Computed values

r2SCAN+U predicts that Rb3NiO6 (No. 5) has a density of 2.95 g/cm³ and an energy above competing phases of 59 meV/atom. r2SCAN+rVV10 predicts that LiCuO (lithium copper oxide) (No. 138) has a density of 4.86 g/cm³, an energy above competing phases of 53 meV/atom and a cohesive energy of 4.13 eV/atom.